Compound; Space group; Functional; Result
AlPtO2; R-3m; derived from the RPA on the volume (on r2SCAN's orbitals); ρ_RPA 10.08 g/cm3
CuMnGe; F-43m; r2SCAN; magnetization M 1.35 μB/atom
TaInS4; P2/c; HSE06+D3; magnetization M 0.00 μB/atom
Zn2PdCo2; P4/mmm; r2SCAN+DMFT at 600 K with a fixed double counting, paramagnetic; "calculated paramagnetic-phase band gap from dynamical mean-field theory 0.0 eV; maximum DMFT instantaneous local moment √⟨m_z²⟩ 1.50 Bohr magnetons; largest dynamically screened local magnetic moment along a single axis in the paramagnetic phase (DMFT) 0.71 Bohr magnetons"